CaZrBi2 (#166), +1.2% uniaxial strain parallel to [1-100] by PET-OMat-S (machine-learned potential) => softest optical mode frequency at q = 0 (negative if unstable) 84.07 cm⁻¹
BaPdAs2 (#63), with the lattice vectors of BaPdSb2 by PET-MAD-S 1.6 (machine-learned potential) => softest optical mode frequency at q = 0 (negative if unstable) -77.12 cm⁻¹
ZrCuGaAl (#47) by DFT (r2SCAN) => softest optical mode frequency at q = 0 (negative if unstable) 99.02 cm⁻¹, electron-phonon coupling parameter 0.294, electron MFP at 300 K 10.65 nm
aluminum sulfide (Al2S3) (#12), ε_biax = -1% in the (001) plane by rVV10 => softest optical mode frequency at q = 0 (negative if unstable) 62.02 cm⁻¹
Nb3Mo (Immm) by DFT (LDA) => softest optical mode frequency at q = 0 (negative if unstable) 172.9 cm⁻¹
Zr2Ru3Si (#166) by DFT-PBEsol => softest optical mode frequency at q = 0 (negative if unstable) -59.01 cm⁻¹
SnGe3SeTe3 (#6), ε_biax = -1% in the (001) plane by rVV10 => softest optical mode frequency at q = 0 (negative if unstable) 17.02 cm⁻¹
BSi2As (#122), ε_biax = +0.5% in the (100) plane by hybrid DFT (HSE06) => softest optical mode frequency at q = 0 (negative if unstable) 157.7 cm⁻¹
In3AlP3As (Amm2), +2.4% biaxial strain in the (010) plane by DFT (r2SCAN) => softest optical mode frequency at q = 0 (negative if unstable) 55.94 cm⁻¹
Ta2Zr3VN6 (#187) by PET-OMat-S (machine-learned potential) => softest optical mode frequency at q = 0 (negative if unstable) 48.72 cm⁻¹
In4P3As (#156) by DFT-PBEsol => softest optical mode frequency at q = 0 (negative if unstable) 39.99 cm⁻¹
Ir2Cu2Ni (#166), with the lattice vectors of Ir2Cu2Pd by hybrid DFT (HSE06) => softest optical mode frequency at q = 0 (negative if unstable) 61.79 cm⁻¹